Calculations on an ordered alloy with Y on 1 of 4 Al sites in AlN (space group P63mc) (wurtzite structure, neutral Al3YN4 cell of symmetry P3m1, Y fills whole (0001) planes, in tension along [0001], other stresses relaxed) with GGA-PBEsol yield a true tensile stress (at 1% tensile strain) of 2.45 GPa, a true tensile stress (at 2.5% tensile strain) of 6.36 GPa, a true tensile stress (at 5% tensile strain) of 13.1 GPa, a true tensile stress (at 7.5% tensile strain) of 19.5 GPa, a true tensile stress (at 10% tensile strain) of 25.1 GPa and a true tensile stress (at 12.5% tensile strain) of 29.1 GPa.
With GGA-PBEsol, we obtain for an ordered substitutional alloy with Mg occupying 1/16 of the Si sites in Si (space group Fd-3m) (charge-neutral Si15Mg cell with F-43m symmetry, under [111] uniaxial tensile stress, remaining stresses zero) (remark: the structure may change to another form before the highest stress) a true tensile stress (at 14.4% tensile strain) of 13.1 GPa, a true tensile stress (at 15% tensile strain) of 13.5 GPa, a true tensile stress (at 16.2% tensile strain) of 14.0 GPa, a true tensile stress (at 16.6% tensile strain) of 14.2 GPa, a true tensile stress (at 16.9% tensile strain) of 14.3 GPa and a true tensile stress (at 17.2% tensile strain) of 14.5 GPa.